Simulation summary

formula	symmetry	system	functional	remark	E_surf [J/m2]	measured
monoclinic Sc3MoN4(121)	P2/c	-	r2SCAN	-	1.47	-
La6ZnSi2	Ama2	(010) surface	r2SCAN	-	0.83	-
monoclinic BeGeSbP(021)	Cc	-	r2SCAN	may be polar	0.84	-
orthorhombic SrAgGe2(001)	Pnma	-	r2SCAN	-	0.48	-
rosiaite-type SrSb2O6(0001)	-	-	r2SCAN	may be polar	2.20	-
tetragonal Ca2ScPt7P3(114)	I-4m2	-	r2SCAN	-	1.33	-
chalcopyrite LiInTe2	I-42d	(101) surface	r2SCAN	-	0.35	-
Ti5Sn2C3	R-3m	(01-12) surface	r2SCAN	-	1.68	-
Cs12Rb3Au4	Im-3m	(100) surface	r2SCAN	perhaps lowered by a distortion	0.10	-
orthorhombic SnO(131)	Cmcm	-	r2SCAN+rVV10	perhaps lowered by a distortion	0.26	-
rhombohedral Y2Fe17(11-20)	R-3m	-	r2SCAN	-	2.08	-
wurtzite ZnTe(10-10)	-	-	r2SCAN	-	0.28	ZnTe (F-43m): surface energy 0.56 J/m² ((110) face, fracture energy, fracture experiments)
monoclinic Na7Cd5(10-1)	C2/m	-	r2SCAN+rVV10	-	0.45	-
zincblende Ge0.5Si0.5(110)	-	-	r2SCAN+rVV10	-	1.58	-
SrSnO2	Pmmn	(001) surface	r2SCAN+rVV10	-	0.22	-
orthorhombic Sc7Ge2Te2(051)	Imm2	-	r2SCAN	-	0.95	-
rhombohedral Ta5Ga2C3(01-15)	R-3m	-	r2SCAN	-	2.32	-
trigonal Zr2N(21-31)	P-31m	-	r2SCAN	-	1.95	-
Hg4Te3S	P-43m	(100) surface	r2SCAN	-	0.11	-
cubic Al8BiAs7(331)	F-43m	-	r2SCAN	may be polar	0.96	-
tetragonal Sc3TaCo4(111)	P4/mmm	-	r2SCAN	-	2.15	-
RhAs	Pnma	(101) surface	r2SCAN	-	0.91	-
scheelite-type KTcO4(101)	-	-	r2SCAN	-	0.22	-
Cu2CdGeTeS3	Cm	(001) surface	r2SCAN+rVV10	may be polar	0.95	-
Ba2BiNbO6	R-3	(11-20) surface	r2SCAN	-	0.47	-
triclinic Ni7PdSi8(10-1)	P-1	no spin	r2SCAN	-	1.82	-
monoclinic MoPd7(31-2)	C2/m	-	r2SCAN	-	1.70	-
Be2SnSiAs4	I-4	(110) surface	r2SCAN	-	0.89	-
orthorhombic CaSc2S4(302)	Pnma	-	r2SCAN	-	0.75	-
Ca2Ni2Cu	Cmce	(010) surface, no spin	r2SCAN+rVV10	-	1.01	-
orthorhombic SrAu2SiSe4(001)	I222	-	r2SCAN+rVV10	-	0.21	-
tetragonal Co2Al3(107)	I4/mmm	-	r2SCAN	-	1.92	-